Calculated properties

According to DFT (PBEsol), a rutile TiO2 supercell (8 formula units) with 1 Be and 2 Ta substituting for Ti atoms (lowest-energy configuration in the search, zero-stress geometry, symmetry Cm, a ≤ b along the parent rutile axes) (remark: the same calculation in PBEsol on the r2SCAN+rVV10 structure missed its lab check; the rutile cell is partly reconstructed) has an optical permittivity along a of 5.92, an optical permittivity along b of 6.18 and an optical permittivity along c of 6.75.
At the r2SCAN+rVV10 level, one CO2 molecule in phosphosilicate glass with one P to eight Si (modelled as Si32P4O74) (at one cell's bottleneck, in a ring of 10 Si and 10 O atoms, centred 2.09 Å from the nearest atom of the undisturbed glass, closest contact C to O 2.52 Å) (remark: the glass is a bond-switching model) shows a length of the hop over the barrier of 2.1 Å, a largest net move of an atom of the glass in the hop over the barrier of 0.8 Å, a barrier of that single hop from its shallower side (at coarser settings) of 0.10 eV and a barrier of that single hop from its deeper side (at coarser settings) of 0.54 eV.
According to hybrid DFT (HSE06), copper incorporated on the indium sublattice in cubic In2O3 (lowest-energy configuration for each charge state) (remark: the supercell may bias an open shell's anisotropy; not checked against measurements) has a slope of the formation energy with tensile biaxial strain in the (001) plane (charge -1, Fermi level at the valence band top, minimum over orientations) of 14 meV/%, a slope of the formation energy with tensile biaxial strain in the (001) plane (charge -1, Fermi level at the valence band top, maximum over orientations) of 42 meV/%, a slope of the formation energy with tensile strain under uniaxial stress along [110] (charge -1, Fermi level at the valence band top, minimum over orientations) of -26 meV/% and a slope of the formation energy with tensile strain under uniaxial stress along [110] (charge -1, Fermi level at the valence band top, maximum over orientations) of 55 meV/%.
According to r2SCAN on r2SCAN+rVV10 geometries, a C atom (in C10H24MoN3; bonded to 3 H and N; one of 2 alike) of the adsorbed product of the step O-H* + Mo(NtBu)2(NMe2)2 → O-Mo(NtBu)2(NMe2)* + HNMe2 on hydroxylated monoclinic HfO2(-111), with 2.3 terminal OH and 2.3 bridging OH per nm² (coverage 0.76 per nm²) (remark: the product may have lower forms) has a Bader charge of C (ground state) of 0.25 e, a Bader charge of C (with the core hole, counting its charge) of -0.83 e, an adsorbate's gain of Bader electrons with the core hole (which overstates the charge transfer) of 0.17 and a range of the initial-state C 1s shifts over the like atoms (highest less lowest) of 0.30 eV.
According to DD-PBE0 on HSE06 geometries, cobalt incorporated on the gallium sublattice in InGaZnO4 (P2/m) (Ga and Zn ordered in rows, charge +1, spin 3/2, about Cs symmetry, nucleus: Zn with 4 O at 1.97 to 2.01 Å, 3.36 Å from the atom with the most spin, mean of 2 alike) (remark: the ground state is unsure; the isotropic part lacks core polarization) has an isotropic ⁶⁷Zn hyperfine coupling a of 1.17 MHz and an axial ⁶⁷Zn hyperfine coupling b (A∥ = a + 2b) of 0.38 MHz.
At the PBEsol on r2SCAN+rVV10 geometries level, a free-standing (0001) film of 6 cation layers cut from hexagonal (P-3m1) La2O3 (Miller indices referred to a 3.9 × 3.9 × 6.1 Å cell, clean surface) (remark: not checked against measurements) shows a surface energy (mean of both faces) of 0.79 J/m², an energy relative to the bulk hexagonal (P-3m1) phase of 220.2 meV per cation and a magnitude of the difference between its faces' vacuum levels of 0.00 eV.
At the RPBE//rev-vdW-DF2 level, the bond-breaking step that turns adsorbed COH into adsorbed CO plus hydrogen adatom on Ni/Si-terminated NiSi(111) (remark: not checked against measurements) shows a reaction energy (each species adsorbed separately) of -1.10 eV.
According to scalar-relativistic r2SCAN, an isolated pair of neutral Ti and Ga atoms (lowest electronic state found) has an energy of the next electron configuration found above the lowest (1.2 Å apart) of 0.56 eV, an energy of the next electron configuration found above the lowest (1.3 Å apart) of 0.62 eV, an energy of the next electron configuration found above the lowest (1.4 Å apart) of 0.33 eV, an energy of the next electron configuration found above the lowest (1.5 Å apart) of 0.02 eV, an energy of the next electron configuration found above the lowest (1.6 Å apart) of 0.19 eV and an energy of the next electron configuration found above the lowest (1.8 Å apart) of 0.25 eV.